Compound & Symmetry & Theory & Mean distance from the Sr site to its 3 nearest neighbours [Å] \\
\hline
Sr$_{2}$CdO$_{2}$I$_{2}$ & No. 12 & r2SCAN+rVV10 & 2.424 \\
SrPbHgO$_{2}$Cl$_{2}$ & No. 8 & HSE & 2.518 \\